Simulation summary

crystal, system, functional, remark, transition level below conduction band (+1/0) [eV], transition level above valence band (+1/0) [eV]
N_O in low-density a-InGaZnO4 (5.53 g/cm³), "oxygen site, original nearest neighbors: Ga 1.85 Å, Zn 1.87 Å, Zn 1.97 Å", r²SCAN, "a learned potential made the glass; not checked against measurements, and a related check on crystals missed; a single hole may be bound too weakly; one site in one model", 0.86, 0.64